Calculated properties

Compound; Space group; System; Method; Remark; Result; experiment
Sr4AsPClBr; P2/m; -; HSE; -; "crystal density 3.727 g/cm^3; average nearest-neighbor distance ⟨dNN⟩ 3.087 angstrom; cell parameter a 7.740 angstrom; b-axis length 4.490 angstrom; cell length c 7.780 angstrom; lattice angle β of the conventional cell 109.5 degrees"; -
(10-10)-oriented TiMo2 surface; P-3m1, no. 164; 7.6 Å thick; LDA; doubtful: it includes the strain energy of another functional's geometry; surface energy γ 3.2 J m-2; -
Y2Cu3GaGe4; C222, no. 21; -; GGA-PBEsol; -; DOS near EF (about ±0.4 eV) 0.224 states/eV per atom; -
IrNiSe4; C2/m; sheet, 3 layers; LDA; -; vacuum work function 5.5 eV; -
GeSiCSn; Cm, no. 8; In at the Ge position (InGe) (site 1 of 3), substituted fraction x = 1/6; MACE-MPA-0 (machine-learned potential); -; substitution energy 0.6 eV; -
(010)-oriented Ta3NbV surface; C2/m, no. 12; 9.1 Å thick; rev-vdW-DF2; doubtful: it includes the strain energy of another functional's geometry; surface energy γ 2.6 J m-2; -
(110)-oriented Mg2ZnN2 surface; I4/mmm, no. 139; 11.1 Å thick; HSE03; -; computed direct band gap 1.709 eV; -
HfTaSe3Te; P3m1; neutral Ta-on-Hf antisite, 24-atom cell, from the pure elements; BEEF-vdW; doubtful: it includes the strain energy of another functional's geometry; formation energy E_f 1.8 eV; -
Pt2SSe3; P3m1, no. 156; Br at the Se position (BrSe) (site 1 of 3), x_Br = 3.7%; LDA; -; DOS near EF (about ±0.4 eV) 0.291 states/eV per atom; -
LaScPd6; P4/mmm, no. 123; neutral Pd vacancy defect (VPd) (next to 8 Pd and 4 Sc), vs. pure elements, 32 atoms/cell; GGA-PBEsol; -; formation energy E_f 2.0 eV; -
Pd13Cu3; Amm2, no. 38; Ni at the Pd position (NiPd) (site 3 of 7), substituted fraction x = 1/26; r²SCAN+rVV10; -; "DOS near EF (about ±0.4 eV) 1.210 states/eV per atom; spin polarization ratio near the Fermi energy -20.45 %; net magnetic moment of the simulation cell (spin only) 6.064 μB; maximum local spin moment 1.161 μB"; -
(110)-oriented NaCdAs surface; F-43m, no. 216; 4.6 Å thick; GGA-PBEsol; -; VBM depth below vacuum 3.4 eV; -
MgZn3SeTe3; Cm, no. 8; neutral Te vacancy defect (VTe) (next to 4 Zn), vs. pure elements, 32 atoms/cell; GGA-PBEsol; -; formation energy E_f 3.3 eV; -
Cs2GeI4; I4/mmm, no. 139; neutral I vacancy defect (VI) (next to 2 Ge), vs. pure elements, 35 atoms/cell; PET-OMat-S+D3(BJ) (machine-learned potential); -; formation energy E_f 2.1 eV; -
KVS2O8; C2/m; -; HSE03; -; "computed electronic gap between occupied and empty levels 2.514 eV; maximum local spin moment 1.675 μB"; -
(100)-oriented LaFeSi2 surface; Cmcm, no. 63; 4.1 Å thick; BEEF-vdW; -; computed bandgap 0.0 eV; -
KFeF3; Pm-3m, no. 221; -; GGA-PBEsol; -; "DOS near EF (about ±0.4 eV) 0.640 states/eV per atom; spin polarization ratio near the Fermi energy -99.98 %; maximum local spin moment 3.518 μB"; ordered moment 4.4 μB (perovskite, for Fe, neutron diffraction)
beta-SiC; -; Li at the Si position (LiSi), substituted fraction x = 1/27; PBEsol+SOC; -; "net magnetic moment of the simulation cell (spin only) 1.071 μB; maximum local spin moment 0.100 μB; magnitude of the largest atomic orbital magnetic moment 0.000 μB"; -
PtCu3Zn4; Pmma, no. 51; Ga at the Zn position (GaZn) (site 2 of 2), substituted fraction x = 1/16; r²SCAN; -; DOS near EF (about ±0.4 eV) 0.281 states/eV per atom; -
Tl4ZrTe4; C2/m; (110) surface, 8.1 Å film; LDA; -; VBM depth below vacuum 4.7 eV; -
ScAuAg; -; (100) film, about 9 Å thick, with Zn for the outermost Ag; GGA-PBEsol; -; vacuum work function 3.6 eV; -
HfZrSSe3; -; neutral Se vacancy defect (VSe) (site 1 of 3) in a sheet, supercell size: 48 atoms; HSE; doubtful; VBM depth below vacuum 4.9 eV; -
CdO; Fm-3m; W substituting for Cd, 1 in 16; r²SCAN+rVV10; -; DOS near EF (about ±0.4 eV) 0.202 states/eV per atom; -
Ca6Sn2O; P-3m1, no. 164; -; MACE-MPA-0 (machine-learned potential); -; volume per atom 27 Å³ per atom; -